{"compound": "VNiPt₂", "space_group": "I4/mmm, tetragonal", "method": "r2SCAN meta-GGA", "formation energy [eV/atom]": -0.50}
{"compound": "Rb₂CaSnO₄", "space_group": "Pbcm, orthorhombic", "method": "r2SCAN+rVV10", "formation energy [eV/atom]": -2.18}
{"compound": "TiWPb", "space_group": "P4/nmm, tetragonal", "method": "r2SCAN meta-GGA", "formation energy [eV/atom]": 0.04}
{"compound": "Cs₂RuRh₃Sb₄", "space_group": "C222, orthorhombic", "method": "r2SCAN+rVV10", "formation energy [eV/atom]": -0.51}
{"compound": "Na₄CuAgSb₂", "space_group": "Pmma, orthorhombic", "method": "r2SCAN+rVV10", "formation energy [eV/atom]": -0.39}
{"compound": "Y₂PdGa", "space_group": "P2₁/m, monoclinic", "method": "r2SCAN meta-GGA", "formation energy [eV/atom]": -0.80}
{"compound": "K₂LiTe", "space_group": "R3m, rhombohedral", "method": "r2SCAN+rVV10", "formation energy [eV/atom]": -0.86}
{"compound": "HgZr₄N₃", "space_group": "P6₃/mmc, hexagonal", "system": "without spin polarization", "method": "r2SCAN meta-GGA", "formation energy [eV/atom]": -1.47}